DFT results

We ran DFT-r2SCAN on Ca2Si (space group Pbcm) and found that its density is 2.00 g/cm³, its energy above competing phases is 68 meV/atom and its cohesive energy is 3.43 eV/atom. Experimentally, Ca2Si (PbCl2 type, Pnma) has a density of 2.17 g/cm³.

When TeSeO₄ (space group P2₁) is calculated with r2SCAN+rVV10, the density is 5.17 g/cm³, the energy above competing phases is 18 meV/atom and the cohesive energy is 3.70 eV/atom. In experiments on TeSeO4 (Cc), the density is 4.927 g/cm³ (X-ray diffraction).

We ran r2SCAN+rVV10 on CdOI₂ (space group R3m) and found that its density is 5.96 g/cm³, its energy above competing phases is 217 meV/atom, its cohesive energy is 2.24 eV/atom and its states at Fermi level is 0.22 per eV per atom.

When Ba₃SnTe (space group Pnma) is calculated with DFT-r2SCAN, the density is 4.85 g/cm³, the energy above competing phases is 79 meV/atom and the cohesive energy is 3.56 eV/atom.

We ran DFT-r2SCAN on HfMoMn (space group Imma) and found that its density is 11.06 g/cm³, its cohesive energy is 5.21 eV/atom and its states at Fermi level is 0.608 per eV per atom.

We ran r2SCAN+rVV10 on CuMgAlTe3 (space group P3m1) and found that its density is 5.08 g/cm³, its energy above competing phases is 86 meV/atom and its cohesive energy is 3.39 eV/atom.

We ran r2SCAN+rVV10 on BiIr₂O₇ (space group Pca2₁) and found that its density is 10.14 g/cm³, its energy above competing phases is 47 meV/atom, its cohesive energy is 4.69 eV/atom and its states at Fermi level is 0.44 per eV per atom.

When CdGa4O4 (space group P21/c) is calculated with DFT-r2SCAN, the density is 5.21 g/cm³ and the cohesive energy is 4.14 eV/atom.

When MgTi₂O₄ (space group Imm2) is calculated with r2SCAN+U, the density is 4.08 g/cm³ and the energy above competing phases is 117 meV/atom. In the lab, MgTi2O4 (spinel, Fd-3m) shows a density of 4.05 g/cm³ (pycnometry).

We ran DFT-r2SCAN on Sr₂RuNbO₆ (space group P-62c) and found that its density is 6.04 g/cm³, its energy above competing phases is 13 meV/atom and its cohesive energy is 6.02 eV/atom.

We ran DFT-r2SCAN on RhTl3H6 (space group R-3m) (no spin) and found that its density is 8.30 g/cm³ and its cohesive energy is 2.49 eV/atom.

When LaMnNi₂ (space group Cmcm) is calculated with DFT-r2SCAN, the density is 7.12 g/cm³, the energy above competing phases is 110 meV/atom, the cohesive energy is 4.28 eV/atom and the states at Fermi level is 0.44 per eV per atom.

We ran DFT-r2SCAN on FeTa₃N₆ (space group Amm2) and found that its density is 9.83 g/cm³, its energy above competing phases is 268 meV/atom and its cohesive energy is 6.51 eV/atom.

We ran DFT-r2SCAN on TiV₂Si (space group F-43m) and found that its density is 5.31 g/cm³, its cohesive energy is 5.11 eV/atom and its states at Fermi level is 0.072 per eV per atom.

When Ca₂C₃ (space group C2/m) is calculated with r2SCAN+rVV10, the density is 2.67 g/cm³, the energy above competing phases is -163 meV/atom and the cohesive energy is 5.81 eV/atom.

We ran DFT-r2SCAN on CaRuInGe₂ (space group P4/nmm) (NM calculation) and found that its density is 6.38 g/cm³, its cohesive energy is 4.07 eV/atom and its states at Fermi level is 0.471 per eV per atom.

When MgAl₃O (space group P3m1) (NM calculation) is calculated with DFT-r2SCAN, the density is 2.73 g/cm³, the cohesive energy is 4.15 eV/atom and the states at Fermi level is 0.257 per eV per atom.

When TiRu₂O₆ (space group C2/m) is calculated with DFT-r2SCAN, the density is 6.22 g/cm³, the energy above competing phases is 105 meV/atom, the cohesive energy is 5.61 eV/atom and the states at Fermi level is 0.17 per eV per atom.

When Cd₄Zn₇CoMo₁₂O₄₈ (space group C2) is calculated with r2SCAN+U, the density is 1.80 g/cm³ and the energy above competing phases is 86 meV/atom.

When Ag₄ZnS₃ (space group Pca2₁) is calculated with DFT-r2SCAN, the density is 6.11 g/cm³, the energy above competing phases is 14 meV/atom and the cohesive energy is 3.05 eV/atom.

We ran DFT-r2SCAN on Ta₂VN₅ (space group Cmcm) and found that its density is 8.22 g/cm³, its energy above competing phases is 171 meV/atom and its cohesive energy is 6.58 eV/atom.

We ran r2SCAN+rVV10 on Ti₂S₃ (space group C2/m) and found that its density is 3.69 g/cm³, its cohesive energy is 5.48 eV/atom and its states at Fermi level is 0.485 per eV per atom. In the lab, Ti2S3 (phase not stated) shows a density of 3.67 g/cm³.

When umangite (Cu₃Se₂) is calculated with r2SCAN+rVV10, the density is 6.79 g/cm³, the cohesive energy is 3.74 eV/atom and the states at Fermi level is 0.785 per eV per atom. In the lab, it shows a density of 6.604 g/cm³ (umangite, tetragonal, 298 K, natural mineral).

We ran DFT-r2SCAN on Ag₂IrWO₆ (space group C2) and found that its density is 8.37 g/cm³, its energy above competing phases is 141 meV/atom, its cohesive energy is 4.92 eV/atom and its states at Fermi level is 0.08 per eV per atom.

When TiNi₅Ge (space group P-1) is calculated with DFT-r2SCAN, the density is 8.62 g/cm³, the energy above competing phases is 57 meV/atom, the cohesive energy is 4.88 eV/atom and the states at Fermi level is 0.61 per eV per atom.

When Al₃B₂ (space group P2/m) is calculated with DFT-r2SCAN, the density is 2.83 g/cm³, the energy above competing phases is 38 meV/atom, the cohesive energy is 4.63 eV/atom and the states at Fermi level is 0.22 per eV per atom.

When Ti4CoIr (space group I41md) is calculated with DFT-r2SCAN, the density is 7.94 g/cm³, the energy above competing phases is 71 meV/atom, the cohesive energy is 5.57 eV/atom and the states at Fermi level is 0.74 per eV per atom.

When Mn₆CrO₇ (space group P4₂/mmc) is calculated with r2SCAN+U, the density is 4.51 g/cm³ and the energy above competing phases is 54 meV/atom.

When TiV₆CrRu₈ (space group Pm-3m) is calculated with DFT-r2SCAN, the density is 9.28 g/cm³, the energy above competing phases is 41 meV/atom, the cohesive energy is 5.73 eV/atom and the states at Fermi level is 0.81 per eV per atom.

We ran DFT-r2SCAN on Ga₂GeO₅ (space group Pnnm) and found that its density is 4.94 g/cm³, its energy above competing phases is 14 meV/atom and its cohesive energy is 4.94 eV/atom. Measurements on it find a density of 4.98 g/cm³.

When Tl₅Si₂ (space group I4/mmm) is calculated with DFT-r2SCAN, the density is 9.05 g/cm³, the energy above competing phases is 261 meV/atom, the cohesive energy is 2.56 eV/atom and the states at Fermi level is 0.49 per eV per atom.

When Ti₂SnO₅ (space group P2₁/m) is calculated with r2SCAN+rVV10, the density is 4.69 g/cm³, the energy above competing phases is 36 meV/atom and the cohesive energy is 6.31 eV/atom.